{"formula": "Ru2Fr3O8", "sg": "R-3m, No. 166", "xc": "r2SCAN", "magnitude of the Ru spin magnetic moment with spin-orbit coupling [μ_B]": 0.58, "net spin moment μS from a spin-orbit calculation [μB per formula unit]": 2.99}
{"formula": "TaNiBa2O6", "sg": "Fm-3m, No. 225", "xc": "r2SCAN+U", "magnitude of the Ni spin magnetic moment with spin-orbit coupling [μ_B]": 1.41, "net spin moment μS from a spin-orbit calculation [μB per formula unit]": 1.00}
{"formula": "ScNpO3", "sg": "Pnma", "xc": "r2SCAN+U", "magnitude of the Np spin magnetic moment with spin-orbit coupling [μ_B]": 3.25}
{"formula": "Cu2YbNaF8", "sg": "I422, No. 97", "xc": "r2SCAN", "magnitude of the Yb spin magnetic moment with spin-orbit coupling [μ_B]": 0.88, "magnitude of the Cu spin magnetic moment with spin-orbit coupling [μ_B]": 0.76, "net spin moment μS from a spin-orbit calculation [μB per formula unit]": 1.08}
{"formula": "Hf2VTe4", "sg": "C2/m", "xc": "r2SCAN+rVV10", "magnitude of the V spin magnetic moment with spin-orbit coupling [μ_B]": 2.32}
{"formula": "SnCo2FeN", "sg": "P4/mmm, No. 123", "xc": "r2SCAN", "magnitude of the Fe spin magnetic moment with spin-orbit coupling [μ_B]": 2.34, "magnitude of the Co spin magnetic moment with spin-orbit coupling [μ_B]": 0.67, "net spin moment μS from a spin-orbit calculation [μB per formula unit]": 1.07}
{"formula": "Hf2Ti3Fe2", "sg": "C2/m", "xc": "r2SCAN", "magnitude of the Fe spin magnetic moment with spin-orbit coupling [μ_B]": 1.15}
{"formula": "PaTh9O20", "sg": "P-1, No. 2", "xc": "r2SCAN", "magnitude of the Pa spin magnetic moment with spin-orbit coupling [μ_B]": 0.67, "net spin moment μS from a spin-orbit calculation [μB per formula unit]": 0.91}
{"formula": "V2CoAg2Te6", "sg": "C2/m, No. 12", "xc": "r2SCAN+rVV10", "magnitude of the Co spin magnetic moment with spin-orbit coupling [μ_B]": 0.45, "magnitude of the V spin magnetic moment with spin-orbit coupling [μ_B]": 1.97, "net spin moment μS from a spin-orbit calculation [μB per formula unit]": 3.88}
{"formula": "PtCo", "sg": "R-3m, No. 166", "xc": "r2SCAN", "magnitude of the Co spin magnetic moment with spin-orbit coupling [μ_B]": 2.09, "magnitude of the Pt spin magnetic moment with spin-orbit coupling [μ_B]": 0.26, "net spin moment μS from a spin-orbit calculation [μB per formula unit]": 2.22}
{"formula": "KAmS2O8", "sg": "P-1, No. 2", "xc": "r2SCAN", "magnitude of the Am spin magnetic moment with spin-orbit coupling [μ_B]": 5.34, "net spin moment μS from a spin-orbit calculation [μB per formula unit]": 5.83}
{"formula": "GdSbI6", "sg": "C2, No. 5", "xc": "r2SCAN+rVV10", "magnitude of the Gd spin magnetic moment with spin-orbit coupling [μ_B]": 6.98, "net spin moment μS from a spin-orbit calculation [μB per formula unit]": 6.97}